Task: estimate the DFT (PBE) result for HgZnCd₂S₂Se₂ [R3m] ((1,1) superlattice).
Answer: mean atomic volume 26.6 Å³ per atom